compound  space group  system  functional  me* [m0]
M'-YTaO4  P2/c  -  GGA-PBE  1.77
trigonal Pb2SSe  #156  -  GGA-PBE  0.31
rhombohedral HfZrO4  #166  at 6 GPa  SCAN  0.90
AlBN2  P3m1  -1.5% biaxial strain in the (0001) plane  r²SCAN  0.95